Computed values

Compound, Space group, System, Functional, Remark, Result
intermetallic Sc4ZrCo, P4/mmm, -, r2SCAN + SOC, -, magnetic anisotropy constant -0.017 MJ/m³; magnetic anisotropy energy -0.014 meV per magnetic atom
Na3Co2PdO6, C2, -, r2SCAN+U, -, net magnetic moment 0.00 μB/atom
iridium indium boride Ir9In5B4, P-62m, -, DFT (r2SCAN), -, field gradient Vzz (B) -0.18 ×10²¹ V/m²; quadrupole coupling size (B) 0.179 MHz; highest NQR line (B) 0.090 MHz
intermetallic Sc2Fe3Ru, P6_3/mmc, -, DFT (r2SCAN), -, Young's modulus 168 GPa; universal anisotropy index 0.12
intermetallic La2CoSn2, C2/m, -, DFT (r2SCAN), -, elastic constant (C46) 1.3 GPa
"I-42d CdGeAs2 (101) deposited on I-42d AgGaSe2 (101), lattice match 2", -, -, r2SCAN+rVV10, this method missed its lab check, valence offset (film less substrate) 0.28 eV; conduction offset (film less substrate) -0.42 eV
CdZnTe2 (001) contacted by Ta5Si3, -, -, r2SCAN with HSE06 band edges, this method failed its lab check, electron barrier 1.07 eV; hole barrier 0.40 eV
intermetallic VNiPt, Imm2, -, DFT (r2SCAN), -, field gradient Vzz (Pt) 13.2 ×10²¹ V/m²; field gradient's asymmetry (Pt) 0.07
P6_3/mmc BN (0001) deposited on Pnma PbCl2 (001), -, -, r2SCAN+rVV10 with HSE06 band edges, -, conduction offset (film less substrate) 1.55 eV
BaMgP2O7, P2_1/c, temp. 300 K, DFT (r2SCAN), -, frequency below which heat is carried in 100 nm grains (90%) 238 cm-1
PdSe2O5, C2/c, "Mn_Pd defect, Δμ from equilibrium with the host's decomposition products", r2SCAN+rVV10 with HSE06 band edges, -, formation energy with Fermi level at valence band top (charge +1) 0.11 eV; formation energy with Fermi level at valence band top (charge 0) 1.42 eV
lead sulfide PbS, P6_3/mmc, -, r2SCAN+rVV10, -, states at Fermi level with spin-orbit coupling 0.013 per eV per atom